Within rVV10, MoSeTe [Pnma] is found to have an average volume per atom of 24.3 Å³ per atom.
Within GGA-PBEsol, In<sub>2</sub>BN<sub>3</sub> [Cmc2<sub>1</sub>] is found to have a m<sub>e</sub>* of 0.17 m_0.